chalcopyrite zinc tin phosphide, copper replacing zinc, 1 in every 8 substituted
functional: HSE06
remark: doubtful: it includes the strain energy of another functional's geometry
energy of substitution: 1.3 eV

ordered Mg<sub>0.2</sub>Hg<sub>0.4</sub>Zn<sub>0.4</sub>Se in I-4m2, indium replacing zinc, 1 in every 10 substituted
functional: HSE06
remark: doubtful: it includes the strain energy of another functional's geometry
energy of substitution: 1.2 eV

Au<sub>2</sub>Sn<sub>2</sub>Zn<sub>3</sub> in P6<sub>3</sub>/mmc, cadmium replacing gold (11-fold site), 1 in every 12 substituted
functional: PBEsol
remark: doubtful
energy of substitution: 1.1 eV

alpha-BO<sub>7</sub>PZn<sub>3</sub>, selenium replacing oxygen (site 1 of 9), 1 in every 28 substituted
functional: HSE06
energy of substitution: 3.8 eV

CaO<sub>4</sub>Tl<sub>2</sub> in Cmcm, magnesium replacing calcium, 1 in every 6 substituted
functional: mBEEF
remark: doubtful: it includes the strain energy of another functional's geometry
energy of substitution: 2.0 eV

PdTa in P4/nmm, calcium replacing palladium, 1 in every 16 substituted
functional: PET-OMat-S (machine-learned potential)
energy of substitution: 2.7 eV

Na<sub>2</sub>SrTe<sub>4</sub>Th in P2/m, antimony replacing tellurium (next to 3 Na, 1 Sr and 2 Th), 1 in every 16 substituted
functional: PBEsol
energy of substitution: 2.2 eV

ordered HfS<sub>1.2</sub>Te<sub>0.8</sub> in P3m1, selenium replacing sulfur (site 2 of 6), 1 in every 18 substituted
functional: SevenNet-l3i5 (machine-learned potential)
remark: doubtful: it includes the strain energy of another functional's geometry
energy of substitution: 0.3 eV

TaSi2 in P3212, Sn substituting for Ta, 1 in 9
functional: optPBE-vdW
remark: doubtful: it includes the strain energy of another functional's geometry
energy of substitution: 5.1 eV

thortveitite-type calcium pyroarsenate, tin replacing arsenic, 1 in every 6 substituted
functional: HSE06
remark: doubtful: two programs disagree under PBEsol
energy of substitution: 2.6 eV

moncheite (platinum ditelluride), cobalt replacing platinum, 1 in every 9 substituted
functional: AM05
remark: doubtful: it includes the strain energy of another functional's geometry
energy of substitution: 0.5 eV

Fe4CoNi3 in I4/mmm, Ag substituting for Ni (next to 2 Co, 8 Fe and 2 Ni), 1 in 12
functional: GAM
remark: doubtful: it includes the strain energy of another functional's geometry
energy of substitution: 1.6 eV